| formula | space group | case | functional | remark | surface energy σ [J/m2] |
|---|---|---|---|---|---|
| Mg4CdSe5 | P3m1 | (10-10) surface | r2SCAN+rVV10 | - | 0.56 |
| CIF₃ (trifluoroiodomethane) | Cmce, No. 64 | (001) surface | r2SCAN+rVV10 | - | 0.07 |
| Ba2Zn | I4/mmm | (107) surface | r2SCAN+rVV10 | - | 0.47 |
| Li2Tl2GeTe4 | Ibam | (011) surface | r2SCAN+rVV10 | - | 0.30 |
| ordered CdTe₀.₈S₀.₂(152) surface | Imm2, No. 44 | - | r2SCAN+rVV10 | - | 0.39 |
| B₂Fe₆Si(111) surface | Immm, No. 71 | - | r²SCAN | - | 2.12 |
| Ga₂S₅(111̄) surface | C2/m, No. 12 | - | r2SCAN+rVV10 | perhaps lowered by a distortion | 0.23 |
| Bi₃MnPd₁₂(001) surface | P4/mmm, No. 123 | - | r²SCAN | - | 1.13 |
| ordered Cu₂Cd₀.₅Zn₀.₅SnS₄(101) surface | P4̄2m, No. 111 | - | r²SCAN | - | 0.61 |
| BiO₄Zr(011̄) surface | P1̄, No. 2 | - | r²SCAN | - | 0.70 |
| Sc₄Th(150) surface | Cmmm, No. 65 | - | r²SCAN | - | 1.28 |
| rock-salt SnAs | Fm-3m | (111) surface | r²SCAN | - | 0.30 |
| Bi14MoO24 | P1 | (1-11) surface | r²SCAN | - | 0.25 |
| GaMoO3 | C2/c | (20-1) surface | r2SCAN+U | - | 1.37 |
| Hf₂Sb₃Sc₃(112̄2) surface | P6₃/mcm, No. 193 | - | r2SCAN+rVV10 | - | 1.48 |
| SrMg3GeN4 | Cm | (40-3) surface | r²SCAN | may be polar | 1.43 |
| C₄Hf₄Nb(001) surface | I4/m, No. 87 | - | r²SCAN | - | 1.87 |
| In₃Mg₂Zr(010) surface | Cmmm, No. 65 | - | r²SCAN | - | 0.82 |
| La₃OZn(031) surface | Imma, No. 74 | - | r2SCAN+rVV10 | perhaps lowered by a distortion | 1.08 |
| Cu₄Te₄Ti(100) surface | P4̄3m, No. 215 | - | r2SCAN+rVV10 | may be polar | 1.09 |
| Cu₃S₂Se₂Ta(110) surface | Cmm2, No. 35 | - | r²SCAN | - | 0.47 |
| Al₂B₂O₇Sr(011̄8) surface | R3̄c, No. 167 | - | r²SCAN | - | 0.84 |
| LaS₅(021) surface | Cmcm, No. 63 | - | r2SCAN+D4 | perhaps lowered by a distortion | 0.18 |
| paraelectric strontium bismuth tantalate(105) surface | I4/mmm, No. 139 | - | r2SCAN+rVV10 | - | 1.21 |
| SSe₂Zr₂(131) surface | C2/m, No. 12 | - | r²SCAN | - | 0.58 |
| cubic spinel cadmium indate(100) surface | - | - | r²SCAN | - | 1.17 |
| HfRhSi(210) surface | Pnma, No. 62 | - | r²SCAN | - | 2.12 |
| BBe₃Co₄(100) surface | P4/mmm, No. 123 | - | GGA-PBEsol | - | 3.09 |
| Al₂GeN₄Zn(111) surface | I4̄2m, No. 121 | - | r²SCAN | may be polar | 2.69 |
| NTaTi(110) surface | P4/nmm, No. 129 | - | r²SCAN | - | 2.07 |
| NaLiMgGe | F-43m | (100) surface | r2SCAN+rVV10 | - | 0.72 |
| MgSe₄Sm₂(111) surface | Fd3̄m, No. 227 | - | r²SCAN | - | 0.67 |